Calculated properties

| Compound | Space group | System | Method | Largest orbital moment on one atom, in size [μB] |
|---|---|---|---|---|
| MnPt | P4/mmm, tetragonal | ε_[001] = +1.6%, uniaxial | rev-vdW-DF2+SOC | 0.038 |